First-principles data

Task: estimate the r²SCAN+D3(BJ)-ATM result for MgSc2Se4 (magnesium scandium selenide) (No. 121).
Answer: low-frequency dielectric constant 8

Q: What does HSE06 give for Sr2SnO2SeS (Cm) (+1% biaxial strain in the (100) plane)?
A: The theoretical Eg is 3.0 eV.

Task: estimate the HSE06 result for Ti3WC2As2 (No. 156).
Answer: theoretical Eg 0.0 eV

Task: estimate the PBEsol result for ZrSn2O6 (No. 162).
Answer: c33 223.4 GPa, c44 127.0 GPa, Poisson's ratio from the Hill-averaged bulk and shear moduli 0.288, polycrystalline longitudinal elastic wave velocity vl 7.062 km s⁻¹, vt (polycrystal) 3.850 km s⁻¹ and elastic Debye temperature θD 554.8 K

Task: estimate the HSE06 result for KMg4SbBi2 (No. 123).
Answer: V/N 32 Å3/atom

Task: estimate the r2SCAN result for RuCuZnSn (No. 216) (remark: doubtful: differences from other cells or methods may come from unequal k-meshes, smearings or other settings).
Answer: lowest optical-branch frequency at the BZ center (negative for an imaginary mode) 118.2 1/cm

Q: What does r2SCAN give for Ca2CdAs2 (No. 36)?
A: The low-frequency dielectric constant is 17.

Q: What does r²SCAN+SOC give for BaCaSiBi (No. 47)?
A: The V/N is 31 Å3/atom.

Q: What does HSE06 give for Sr6Ca2N4Se (No. 160)?
A: The V/N is 27 Å3/atom.

Q: What does vdW-DF3-opt2 give for SrLi2S2 (No. 164)?
A: The formation energy is -1.8 eV atom⁻¹.

Q: What does PET-OMat-S (machine-learned potential) give for ordered GeS0.2Se0.4Te0.4 (No. 160)?
A: The lowest optical-branch frequency at the BZ center (negative for an imaginary mode) is 34.57 1/cm.

Q: What does HSE06 give for In3AsS3 (No. 8)?
A: The theoretical direct band gap is 1.265 eV.

Q: What does r2SCAN give for BaSrPb (F-43m)?
A: The V/N is 47 Å3/atom.

Task: estimate the HSE06 result for Ba2ZnAl (No. 160).
Answer: formation energy -0.2 eV atom⁻¹

Q: What does r2SCAN give for ordered Cd0.75Zn0.25S0.75Te0.25 (No. 156) (+1.5% biaxial strain in the (0001) plane)?
A: The lowest optical-branch frequency at the BZ center (negative for an imaginary mode) is 24.90 1/cm.

Task: estimate the r2SCAN result for LaNiCuGa (No. 160) (+3% uniaxial strain along [1-100]).
Answer: density of electronic states g(E) within roughly 0.2 eV on either side of the Fermi level 0.674 states/eV per atom, average vF 3.988 10⁵ m/s, energy difference ΔE with respect to the unstrained lattice 5.530 meV per atom and uniaxial stress (tension positive) 3.046 GPa